Calculated properties

CuPt-ordered In0.5Ga0.5Sb was studied in PBEsol, where its frequency of the lowest Γ-point optical mode (negative values denote imaginary frequencies) equals 33.38 cm-1.
monoclinic GaB3P4 [Cm, no. 8] was studied in r2SCAN, where its E_form equals -0.32 eV atom⁻¹.